Simulation summary

Formula & Space group & Case & Theory & Remark & Result & measured \\
\hline
RuTlF6(11-20) slab & R-3m, rhombohedral & 7.7 Å film & SevenNet-0 (machine-learned potential) & - & surface energy σ 0.07 J/m2 & - \\
TiCo & Pnma, orthorhombic & neutral Ti vacancy, 32-atom cell & DFT-r2SCAN & - & avg. 1NN radial relaxation around the defect (+ outward, − inward) -0.225 Å; largest atomic shift in the host crystal 0.890 Å & - \\
CeMnNi4 & F-43m, cubic & Sm incorporated on the Ce sublattice, 1 in 4 & DFT-HSE06 & doubtful: the run may have ended in a false, metastable or unconverged electronic or spin state & spin polarization ratio near the Fermi energy -10.95 %; total spin moment ms of the cell 28.35 Bohr magnetons & - \\
SrAuAs & I4_1md, tetragonal & - & DFT (LDA) & - & average DOS within approximately ±0.2 eV of the Fermi level 0.290 states/eV per atom & - \\
LaRhZn11 & P-1, triclinic & neutral H interstitial, 26-atom cell & DFT-PBEsol & - & average DOS within approximately ±0.4 eV of the Fermi level 0.337 states/eV per atom & - \\
BaTeSe & Imm2, orthorhombic & neutral Se vacancy (next to 2 Te), 36-atom cell, from the pure elements & rev-vdW-DF2 & doubtful: it includes the strain energy of another functional's geometry & defect formation enthalpy ΔHf 1.11 eV & - \\
HfFe4Pt & F-43m, cubic & Ti incorporated on the Hf sublattice, 1 in 4 & DFT-PBEsol & doubtful & ΔE_sub 0.31 eV & - \\
Ge3SiC4(010) slab & Cm, monoclinic & 6.5 Å film & DFT-PBEsol & - & work function φ 4.72 eV & - \\
Ba3MnN3(0001) slab & P6_3/m, hexagonal & 13.6 Å film & DFT-r2SCAN & - & average DOS within approximately ±0.2 eV of the Fermi level 0.327 states/eV per atom; spin polarization ratio near the Fermi energy 90.66 %; largest atomic spin magnetic moment 1.304 Bohr magnetons & - \\
Ag2SbTe2Se & Cm, monoclinic & neutral Se antisite on the Ag site, 36-atom cell, from the pure elements & DFT-HSE06 & doubtful: it includes the strain energy of another functional's geometry & defect formation enthalpy ΔHf 0.39 eV & - \\
HgGa2S2Se2 & C2, monoclinic & neutral Li interstitial, 35-atom cell, from the pure elements & DFT-r2SCAN & - & defect formation enthalpy ΔHf -0.96 eV & - \\
Mn2Fe5Co(11-20) slab & R3m, rhombohedral & 4.8 Å film & MEAM (force field) & - & surface energy σ 2.07 J/m2 & - \\
Ag2Zn3Ga2(100) slab & C2/m, monoclinic & 13.0 Å film & DFT-HSE06 & - & work function φ 4.23 eV & - \\
BaCaO2 & P-6m2 & - & DFT-PBEsol & - & cell volume per atom 16.6 Å3/atom & - \\
Pd2Au4InSn7 & P1, triclinic & - & PET-OMAD-S (machine-learned potential) & doubtful: the cell and its end members may not have kept one structure & PdAu2Sn4–PdAu2In4 mixing energy (C2/m endmembers as reference) 3.651 meV atom⁻¹ & - \\
HfZr2TaS8 & C2/m, monoclinic & Bi incorporated on the S sublattice (site 3 of 4), 1 in 16 & r²SCAN+D3(BJ) & - & cell length a 24.91 Å; b-axis lattice constant 3.563 Å; c lattice constant 6.193 Å; average nearest-neighbor distance at the 3-coordinate dopant site 3.025 Å; relative change in volume per atom 2.437 % & - \\
BaMg6Ga4 & P-6m2, hexagonal & neutral Mg vacancy (11-fold site), 33-atom cell, from the pure elements & DFT-r2SCAN & - & defect formation enthalpy ΔHf 1.28 eV & - \\
Hf4PtS10 & C2/m & sheet, 2 layers & vdW-DF-C09 & - & theoretical lowest direct band-gap energy E_dir 1.216 eV & - \\
MgCd3S3Te & Cm & neutral Cd vacancy (site 5 of 6), 32-atom cell & DFT-HSE06 & - & theoretical largest gap near EF 1.691 eV; theoretical HOMO-LUMO gap 0.000 eV & - \\
SnGeSi(010) slab & Imma, orthorhombic & 8.4 Å film, hydrogen-capped & DFT (LDA) & - & electron affinity χ 3.73 eV & - \\
In2Al5As5Sb2 & Cm, monoclinic & neutral Sb vacancy (site 2 of 2), 42-atom cell & DFT-r2SCAN & - & largest atomic spin magnetic moment 0.090 Bohr magnetons & - \\
zinc(II) sulfide & Cm, monoclinic & Se incorporated on the Zn sublattice (site 2 of 5), 1 in 15 & SevenNet-0 (machine-learned potential) & - & ΔE_sub 3.02 eV & - \\
matlockite-type BaFI & - & - & DFT-r2SCAN & - & cell length a 4.671 Å; c lattice constant 8.036 Å & a = 4.654, c = 7.962 Å (PbFCl type, single crystal, X-ray diffraction) \\
α-molybdenum diboride & P6/mmm, hexagonal & Pd incorporated on the Mo sublattice, 12.5% Pd & DFT-r2SCAN & - & cell length a 3.069 Å; c lattice constant 3.285 Å; average nearest-neighbor distance at the 12-coordinate dopant site 2.472 Å; relative change in volume per atom 2.242 % & - \\
Pt4Cu5Ge & P-1, triclinic & neutral Pt vacancy (next to 8 Cu, 1 Ge and 3 Pt), 30-atom cell, from the pure elements & DFT-HSE06 & doubtful: it includes the strain energy of another functional's geometry & defect formation enthalpy ΔHf 1.72 eV & - \\
Ta2W4Ga5B3 & C2 & - & DFT-PBEsol & - & average DOS within approximately ±0.4 eV of the Fermi level 0.470 states/eV per atom & - \\
Ti3AuC & Pm-3m & - & SOGGA & - & average DOS within approximately ±0.4 eV of the Fermi level 0.690 states/eV per atom & - \\
Ag9GaSn17 & I4mm, tetragonal & - & DFT-PBEsol & doubtful: it relaxed to a cell whose proportions differ from the given one's by over 8% & average DOS within approximately ±0.4 eV of the Fermi level 0.393 states/eV per atom & - \\
Ti3Se4 & P63/m & Zr substituting for Ti, 1 in 12 & DFT-PBEsol & - & ΔE_sub -0.21 eV & - \\
Hf3Rh2Al3 & P-62m, hexagonal & neutral Hf antisite on the Rh site, 24-atom cell & DFT-PBEsol & - & average DOS within approximately ±0.4 eV of the Fermi level 0.574 states/eV per atom & - \\
La2Pd4Ga3Al & C222 & Ni substituting for Pd (site 1 of 3), 1 in 12 & DFT-PBEsol & - & average DOS within approximately ±0.4 eV of the Fermi level 0.668 states/eV per atom & - \\
L10 VPt(110) slab & - & 13.2 Å film & DFT-r2SCAN & - & average DOS within approximately ±0.2 eV of the Fermi level 0.931 states/eV per atom & - \\